| Crystal | Case | Theory | Remark | Result |
|---|---|---|---|---|
| CH3CH(CH3)CH2CH(CH3)CH3* → CH3CH(CH3)CH2C(CH3)CH3* + H* on Ru(0001) | - | rev-vdW-DF2 | not checked against measurements | ΔE of reaction with adsorbates at infinite separation 0.07 eV |
| clean (110) facet of Mo | reaction MoO2(acac)2 → C10H13MoO6* + H* (by C-H scission; MoO2(acac)2 = bis(acetylacetonato)dioxomolybdenum) at a full inhibitor layer of bis(dimethylamino)dimethylsilane (bound by SiMe2(NMe2)2 → SiC6H17N2* + ½ H2; 2.0 per nm²), in-plane cell area 1.54 nm² | r2SCAN+rVV10 | not checked against measurements; a product has no bond to the surface, and might desorb; the inhibitors move aside, over an unknown barrier | reaction energy with the products still adsorbed, referenced to the separated reactants -1.10 eV |